Calculations on RaFe2Se3 [Pm] with r2SCAN+rVV10 yield an electron effective mass m* along a direction tilted 5° from the reciprocal axis a* of 4.4 mₑ, an effective electron mass in the b direction of 12 mₑ and an electron mass 5° off the c-axis of 22 mₑ.

With r2SCAN, we obtain for A15 V3Au an imaginary part of the dielectric constant due to interband transitions at 3 eV of 17 and an imaginary part of the dielectric constant due to interband transitions at 5 eV of 6.9.

Calculations on PrIrP [I41md] with r2SCAN yield an imaginary part of the dielectric constant due to interband transitions at 3 eV of 9.5 and an imaginary part of the dielectric constant due to interband transitions at 5 eV of 9.3.

Calculations on GaNH2 [P3m1] with r2SCAN+rVV10 yield a zz component of the Ga electric-field-gradient tensor in its principal axis system of -5.92 ×10²¹ V/m², an EFG asymmetry parameter η at the Ga site of 0.00, a Ga NQCC (absolute value) of 24.5 MHz, a highest Ga NQR frequency of 12.2 MHz, a zz component of the N electric-field-gradient tensor in its principal axis system of 2.66 ×10²¹ V/m² and an EFG asymmetry parameter η at the N site of 0.00.

Calculations on MgRuGa2 [Cmcm] with r2SCAN yield a Ru 4d PDOS per atom integrated over occupied states of 7.7, an occupied Ru 4d band centre relative to E_F of -1.97 eV, a Ga 4s PDOS per atom integrated over occupied states of 1.2, an occupied Ga 4s band centre relative to E_F of -6.23 eV, a Ga 4p PDOS per atom integrated over occupied states of 2.3 and an occupied Ga 4p band centre relative to E_F of -3.28 eV.

With r2SCAN+rVV10, we obtain for OsCl2F2 [Cmmm] an Os 5d PDOS per atom integrated over occupied states of 5.8, an occupied Os 5d band centre relative to the VBM of -3.12 eV, a Cl 3p PDOS per atom integrated over occupied states of 5.2, an occupied Cl 3p band centre relative to the VBM of -3.76 eV, a F 2p PDOS per atom integrated over occupied states of 5.5 and an occupied F 2p band centre relative to the VBM of -4.34 eV.

With r2SCAN, we obtain for KBiF6 [Ia-3] a mean Bader charge on potassium atoms of 0.93 e, a mean Bader charge on bismuth atoms of 3.03 e and a mean Bader charge on fluorine atoms of -0.66 e.

Calculations on V3C [Pmmn] with r2SCAN yield a shortest V–C distance of 1.96 Å.

With r2SCAN, we obtain for YNi2Ga3 [Cmcm] a Ga 4p PDOS per atom integrated over occupied states of 2.4 and an occupied Ga 4p band centre relative to E_F of -3.73 eV.

Calculations on CsUVBr6 [P312] with r2SCAN+U+rVV10 yield a cell volume per atom of 40 Å^3/atom.

With r2SCAN, we obtain for Sc2OSe2 [Ibam] a computed minimum direct energy gap of 1.29 eV.

With r2SCAN+rVV10, we obtain for Na2MgZnSb2 [Ibam] a mean Bader charge on sodium atoms of 0.83 e, a mean Bader charge on magnesium atoms of 1.55 e, a mean Bader charge on zinc atoms of 0.25 e and a mean Bader charge on antimony atoms of -1.73 e.